cubic cesium niobate
functional: PBE
ρ: 6.387 g/cc
average nearest-neighbor distance: 2.244 angstrom
cell parameter a: 4.144 angstrom
min. NN distance for Nb: 2.072 angstrom

triclinic GeN4Si2 (P1), uniaxial [010] strain of +1%
functional: PBEsol
cell parameter a: 5.725 angstrom
cell parameter along the b axis: 7.977 angstrom
cell parameter along the c axis: 7.933 angstrom
ρ: 3.920 g/cc
average nearest-neighbor distance: 1.749 angstrom
shortest N–neighbor distance in the first coordination shell: 1.707 angstrom